| Compound | Theory | Remark | Log10 of an upper bound on the high-pressure rate constant in s⁻¹ (200 °C) | Log10 of an upper bound on the high-pressure rate constant in s⁻¹ (300 °C) | Log10 of an upper bound on the high-pressure rate constant in s⁻¹ (400 °C) |
|---|---|---|---|---|---|
| gas-phase reaction GeCl3I → GeCl3 + I | a collision-limit estimate on ωB97M-V//PBE0-D3(BJ) | not checked against measurements | -8.5 | -4.1 | -1.0 |
| gas-phase reaction BH2Me → BH2 + Me | a collision-limit estimate on r2SCAN-D4//PBE0-D3(BJ) | not checked against measurements | -28.3 | -20.2 | -14.6 |
| gas-phase reaction MoCl5(SH) → MoCl5 + SH | a collision-limit estimate on CCSD(T)//PBE0-D3(BJ) | not checked against measurements | 9.2 | 10.7 | 11.8 |
| gas-phase reaction SiCl3(NEtMe) → SiCl2(NEtMe) + Cl | a collision-limit estimate on ωB97M-V//PBE0-D3(BJ) | not checked against measurements | -34.4 | -25.4 | -19.1 |